- a free-standing (111) film of 2 cation layers cut from polar orthorhombic (Pca21) HfO2, polar axis c, with 4 H2O taken up on each face and 1 × (H⁺ taken off on the positive face and H⁺ added on the negative face) per 45 Å² cell: r²SCAN+rVV10 (remark: not checked against measurements; some molecules are loosely bound and turn easily; sensitive to the arrangement of H) vacuum level at the polarization's positive face minus that at its negative face 1.02 eV, change in ionisation energy from the bare film (from the bulk band edge, mean of both faces) -1.71 eV
- unsupported 8-cation-layer (011) slab cleaved from ferroelectric o-ZrO$_2$ (Pca21), polar c axis, -1.5% in-plane biaxial strain, 1 OH⁻ on the P+ face and 1 H⁺ on the P− face per 37 Å²: r²SCAN+rVV10 (remark: not checked against measurements; sensitive to the arrangement of H) vacuum level at the polarization's positive face minus that at its negative face 0.88 eV
- unsupported 5-cation-layer (111) slab cleaved from ferroelectric o-Hf$_{0.5}$Zr$_{0.5}$O$_2$ (Pca21), c as the polar axis, Hf layers alternating with Zr layers, 45 Å² surface cell with 3 H$_2$O added to each side and 1 H⁺ removed from the positive side and placed on the negative side: PBEsol on r²SCAN+rVV10 geometries (remark: not checked against measurements; sensitive to the arrangement of H) vacuum level at the polarization's positive face minus that at its negative face 0.89 eV